{"compound": "ThNiAl₄Si₂ (thorium nickel aluminum silicide)", "space_group": "P4/mmm", "method": "DFT-r2SCAN", "EFG tensor eigenvalue Vzz for Si [×10²¹ V/m²]": 1.95, "EFG asymmetry parameter η at the Si site": 0.00}
{"compound": "Mg₂Ni₆N (magnesium nickel nitride)", "space_group": "Fm3̄m", "method": "DFT-r2SCAN", "EFG tensor eigenvalue Vzz for Mg [×10²¹ V/m²]": 0.00, "EFG tensor eigenvalue Vzz for Ni [×10²¹ V/m²]": 3.57, "EFG asymmetry parameter η at the Ni site": 0.00, "absolute value of eQV_zz/h at the nickel nucleus [MHz]": 14.0, "maximum nickel nuclear quadrupole resonance (NQR) frequency [MHz]": 6.98, "EFG tensor eigenvalue Vzz for N [×10²¹ V/m²]": 0.00}
{"compound": "Y₂ScAgN (yttrium scandium silver nitride)", "space_group": "P4/mmm", "method": "DFT-r2SCAN", "EFG tensor eigenvalue Vzz for Y [×10²¹ V/m²]": -10.1, "EFG asymmetry parameter η at the Y site": 0.11, "EFG tensor eigenvalue Vzz for Sc [×10²¹ V/m²]": -11.5, "EFG asymmetry parameter η at the Sc site": 0.00, "absolute value of eQV_zz/h at the scandium nucleus [MHz]": 61.3, "maximum scandium nuclear quadrupole resonance (NQR) frequency [MHz]": 13.1}
{"compound": "ScMg₂ZrCu₂Au₂", "space_group": "P4̄m2", "method": "DFT-r2SCAN", "EFG tensor eigenvalue Vzz for Sc [×10²¹ V/m²]": 0.23, "EFG asymmetry parameter η at the Sc site": 0.00, "absolute value of eQV_zz/h at the scandium nucleus [MHz]": 1.21, "maximum scandium nuclear quadrupole resonance (NQR) frequency [MHz]": 0.259, "EFG tensor eigenvalue Vzz for Zr [×10²¹ V/m²]": -0.90, "EFG asymmetry parameter η at the Zr site": 0.00}